DFT results

C on N's site next to N on O's site in Si2N2O (Cmc21) (in its lowest form at each charge) was studied in r²SCAN (remark: the supercell may bias an open shell's anisotropy; not checked against measurements), where its dΔE_f/dε for (001) in-plane biaxial strain (positive in tension), q = +1, ε$_{F}$ = 0 at the VBM equals 139 meV/% and its strain coefficient of the formation energy for uniaxial stress along [100], tension positive, charge state q = +1, E$_{F}$ = VBM equals 131 meV/%.

Within r²SCAN, a N–vacancy defect pair (N$_{O}$–V$_{Al}$) in rhombohedral perovskite AlLaO$_{3}$ (in its lowest form at each charge) (remark: rough, as the host's stress is far from linear; the supercell may bias an open shell's anisotropy; not checked against measurements) is found to have a dΔE_f/dε for (001) in-plane biaxial strain (positive in tension), q = +1, ε$_{F}$ = 0 at the VBM of -115 meV/%, a rate of change of the formation energy with uniaxial-stress tensile strain along [100], q = +1, Fermi energy at the valence band edge, lowest value over orientations of -86 meV/% and a formation energy change per unit tensile strain under [100] uniaxial stress, highest value over orientations, q = +1, E$_{F}$ at the valence band maximum of 11 meV/%.